First-principles data

Crystal & Space group & System & lab value & Method & Remark & Result \\
\hline
cubic Hg$_4$Ge$_{23}$ & Pm-3n, cubic & - & - & r2SCAN+rVV10 & - & formation energy 0.04 eV per atom \\
YScO3 & Pnma & (021) surface & - & DFT (r2SCAN) & - & surface energy 1.63 J/m² \\
orthorhombic ScVO$_3$ & Ibca, orthorhombic & neutral Sc vacancy & - & DFT (r2SCAN) & - & change of the net moment by a vacancy -3 μB \\
monoclinic SrMnSiO$_5$ & C2/c, monoclinic & neutral O vacancy & - & DFT (r2SCAN) & - & change of the net moment by a vacancy 2 μB \\
Be2Ge2As3P & C2 & - & - & DD-r2SCANH with spin-orbit coupling & - & excess of the least direct gap over the band gap by DD-r2SCANH 0.44 eV \\
orthorhombic BaSrCa$_5$Bi$_2$SiO$_6$ & Cmcm, orthorhombic & - & - & hybrid DFT (HSE06) & - & calculated least direct gap 1.58 eV \\
tetragonal Be$_2$Si$_2$C$_3$ & P-4m2, tetragonal & - & - & GW (G0W0@r2SCAN) & - & calculated band gap 1.50 eV \\
CsNiIr2Te6 & P-31m & - & - & r2SCAN+rVV10 & - & formation energy -0.39 eV per atom \\
(100) tetragonal TaNi$_2$Ru surface & P4/mmm, tetragonal & ISPIN = 1 & - & DFT-PBEsol & - & surface energy 3.08 J/m² \\
Ca1 N2 Sn1 & Fdd2 & - & - & r2SCAN+rVV10 & - & formation energy -0.64 eV per atom \\
CrVO4-type InPO4 & Cmcm & - & band gap = 3.8 eV & hybrid DFT (HSE06) & - & calculated band gap 4.54 eV \\
Ni2Cr3O12 & P21/c & - & - & DFT (r2SCAN) & - & shear modulus 39 GPa; Young's modulus 93 GPa \\
cubic MgZn$_3$S$_4$ & P-43m, cubic & - & - & r2SCAN+rVV10 & - & volume 20.1 Å³ per atom \\
(310) orthorhombic SiC surface & Cmc2$_1$, orthorhombic & - & SiC (cubic, F-43m): ionisation energy = 7 eV (photoemission threshold) & DFT (r2SCAN) & - & ionization potential 5.55 eV \\
orthorhombic CsPa$_3$O$_8$ & Cmcm, orthorhombic & - & - & r2SCAN+rVV10 & - & density 6.46 g/cm³; energy above competing phases 201 meV/atom; cohesive energy 7.15 eV/atom \\
monoclinic MoCrAl$_3$Si & P2/c, monoclinic & - & - & DFT (r2SCAN) & - & calculated band gap 0.00 eV \\
triclinic Al$_4$Ge$_9$SiO$_{26}$ & P1, triclinic & - & - & r2SCAN+rVV10 & - & shear modulus 152 GPa; Young's modulus 381 GPa \\
cubic GaBH$_4$ & F-43m, cubic & - & - & G0W0@r2SCAN & - & calculated band gap by G0W0 5.39 eV \\
rhombohedral LiZn$_2$Ta$_2$F$_{15}$ & R-3c, rhombohedral & - & - & hybrid DFT (HSE06) & - & calculated least direct gap 6.25 eV; calculated band gap with spin-orbit coupling 6.10 eV \\
monoclinic Mg$_6$ScHf$_5$N$_{12}$ & P2/m, monoclinic & - & - & DFT (LDA) & - & shear modulus 136 GPa; Young's modulus 333 GPa \\
triclinic Rb$_6$Fe$_6$SnSi$_{17}$O$_{48}$ & P1, triclinic & - & - & r2SCAN+U & - & volume 15.2 Å³ per atom \\
Au1 N1 Zr2 & Cmcm & (001) facet & - & DFT (r2SCAN) & - & surface energy 1.75 J/m² \\
(100) monoclinic RbRhSnO$_4$ surface & P2$_1$/m, monoclinic & - & - & DFT (r2SCAN) & - & surface energy 1.15 J/m² \\
ZB GaAs & - & gap: G0W0, wavelength: 589, thickness: 500 & band gap = 1.42 eV (cubic, direct) & G0W0@r2SCAN & - & calculated band gap by G0W0 to which the spectrum is moved 1.47 eV \\
cubic RbKNaBiTe$_3$ & P2$_1$3, cubic & - & - & G0W0 with spin-orbit coupling & - & calculated band gap 2.35 eV \\
(131) monoclinic Sr$_2$CaO$_3$ surface & C2/m, monoclinic & - & - & r2SCAN+rVV10 & - & ionization potential 3.87 eV \\
tetragonal Cu$_3$PS$_4$ & I-42m, tetragonal & - & - & r2SCAN+rVV10 & - & shear modulus 37 GPa; Young's modulus 99 GPa \\
cubic Cd$_4$Zn$_{12}$Se$_{15}$ & I-43m, cubic & - & - & hybrid DFT (HSE06) & - & calculated least direct gap 2.75 eV \\
tetragonal Li$_2$BeSiSe$_4$ & I-4, tetragonal & - & - & DFT (r2SCAN) & - & net magnetic moment 0.00 μB per atom \\
rhombohedral Ni$_2$Ir$_3$Ga$_3$ & R-3m, rhombohedral & - & - & DFT (r2SCAN) & the magnetic order is undecided & largest atomic moment 0.25 μB; magnetisation 0.00 T; size of the spin polarisation at Fermi level 0.00 %; lead of parallel spins over the best other order 0.0 meV per magnetic atom \\
orthorhombic Ta$_3$Co$_3$GaSiAs & C222, orthorhombic & - & - & DFT (r2SCAN) & - & bulk modulus 207 GPa \\
InGa2AlAs4 & Pmn21 & interstitial H & - & the study of a defect (r2SCAN+rVV10, against HSE06's band edges) & - & defect's formation energy in mid-gap, under the growth that favours it 1.95 eV \\